Calculated properties

compound  symmetry  functional  result
AuGeTe  Pca2₁  r²SCAN  unscreened plasma energy of free electrons 3.86 eV; least unscreened plasma energy over polarisations 3.58 eV; lowest plasmon 15.88 eV; plasmonic quality −ε1/ε2 at 633 nm 0.03; sunlight absorbed by an opaque piece 42 %; daylight through a 10 nm film 19 %
Hf₄S₈Sc  R-3m  r²SCAN  unscreened plasma energy of free electrons 3.79 eV; least unscreened plasma energy over polarisations 2.74 eV; lowest plasmon 20.31 eV; sunlight absorbed by an opaque piece 63 %; daylight through a 10 nm film 81 %; width of hyperbolic range 0.30 eV
HfTa₅W₆  Immm  r²SCAN  unscreened plasma energy of free electrons 6.95 eV; least unscreened plasma energy over polarisations 6.60 eV; lowest plasmon 23.73 eV; plasmonic quality −ε1/ε2 at 633 nm 0.20; sunlight absorbed by an opaque piece 35 %; daylight through a 10 nm film 31 %
ZrCoPt2  P4/mmm  r²SCAN  unscreened plasma energy of free electrons 2.94 eV; least unscreened plasma energy over polarisations 2.55 eV; lowest plasmon 13.43 eV; sunlight absorbed by an opaque piece 42 %; daylight through a 10 nm film 12 %; width of hyperbolic range 0.00 eV
AgIn₃LaPd₂Y₂  Amm2  r²SCAN  unscreened plasma energy of free electrons 3.34 eV; least unscreened plasma energy over polarisations 2.45 eV; lowest plasmon 11.75 eV; sunlight absorbed by an opaque piece 43 %; daylight through a 10 nm film 25 %; width of hyperbolic range 0.00 eV
Ge₂TaV₂Zr  P4mm  r²SCAN  unscreened plasma energy of free electrons 3.29 eV; least unscreened plasma energy over polarisations 2.70 eV; lowest plasmon 19.14 eV; sunlight absorbed by an opaque piece 43 %; daylight through a 10 nm film 21 %; width of hyperbolic range 0.00 eV
Cu₆P₃Sr₂  P-62m  r²SCAN  unscreened plasma energy of free electrons 2.69 eV; least unscreened plasma energy over polarisations 1.00 eV; lowest plasmon 14.18 eV; interband onset 0.39 eV; sunlight absorbed by an opaque piece 56 %; daylight through a 10 nm film 37 %
Hf₂Pt₂Y  I4/mmm  r²SCAN  unscreened plasma energy of free electrons 3.98 eV; least unscreened plasma energy over polarisations 3.80 eV; lowest plasmon 13.58 eV; plasmonic quality −ε1/ε2 at 633 nm 0.00; sunlight absorbed by an opaque piece 49 %; daylight through a 10 nm film 33 %
Ag₈GaZn₄  C2/m  r²SCAN  unscreened plasma energy of free electrons 7.54 eV; least unscreened plasma energy over polarisations 7.15 eV; plasmonic quality −ε1/ε2 at 633 nm 1.4; sunlight absorbed by an opaque piece 18 %; daylight through a 10 nm film 29 %; width of hyperbolic range 0.00 eV
Sr4ZnIn3  P4/mmm  r²SCAN  unscreened plasma energy of free electrons 4.87 eV; least unscreened plasma energy over polarisations 4.06 eV; lowest plasmon 10.05 eV; plasmonic quality −ε1/ε2 at 633 nm 0.62; sunlight absorbed by an opaque piece 33 %; daylight through a 10 nm film 36 %
OPtTi₃  I4/mcm  r²SCAN  unscreened plasma energy of free electrons 3.08 eV; least unscreened plasma energy over polarisations 2.57 eV; lowest plasmon 9.09 eV; plasmonic quality −ε1/ε2 at 633 nm 0.12; sunlight absorbed by an opaque piece 43 %; daylight through a 10 nm film 28 %
Au₂Ca₂Sn  P4/mbm  r²SCAN  unscreened plasma energy of free electrons 4.83 eV; least unscreened plasma energy over polarisations 4.22 eV; lowest plasmon 10.90 eV; plasmonic quality −ε1/ε2 at 633 nm 0.39; sunlight absorbed by an opaque piece 34 %; daylight through a 10 nm film 30 %
AlHf₂Zr  P4/mmm  r²SCAN  unscreened plasma energy of free electrons 3.65 eV; least unscreened plasma energy over polarisations 3.57 eV; lowest plasmon 16.69 eV; sunlight absorbed by an opaque piece 38 %; daylight through a 10 nm film 18 %; width of hyperbolic range 0.00 eV
C₂S₂ScZr₃  P3m1  r²SCAN  unscreened plasma energy of free electrons 3.16 eV; least unscreened plasma energy over polarisations 1.79 eV; lowest plasmon 20.37 eV; sunlight absorbed by an opaque piece 53 %; daylight through a 10 nm film 40 %; width of hyperbolic range 0.00 eV
NiRhSn₂  Pnnm  r²SCAN  unscreened plasma energy of free electrons 5.87 eV; least unscreened plasma energy over polarisations 4.23 eV; lowest plasmon 15.15 eV; plasmonic quality −ε1/ε2 at 633 nm 0.56; sunlight absorbed by an opaque piece 37 %; daylight through a 10 nm film 38 %
Hf₃N₂  P-3m1  r²SCAN  unscreened plasma energy of free electrons 3.58 eV; least unscreened plasma energy over polarisations 3.41 eV; lowest plasmon 15.89 eV; sunlight absorbed by an opaque piece 44 %; daylight through a 10 nm film 23 %; width of hyperbolic range 0.00 eV